RPBE ΔSCF on r2SCAN+rVV10 geometries gives a surface Cu atom (bonded to 9 Cu, and to Bi of the adsorbate; level with the adsorbate-free surface's top heavy atom; one of 3 alike) beside reacted BiCl3 (split into Bi (on Cu) and 3 × Cl (on Cu)) on clean Cu(111) (adsorption density 1.14 nm⁻²) (remark: its lab check passed, but had no case like this; other products may be lower) a BE(Cu 2p3/2) relative to the Fermi edge with single-line experimental calibration of 932.86 eV and a XPS chemical shift of Cu 2p3/2 from the substrate component of 0.05 eV.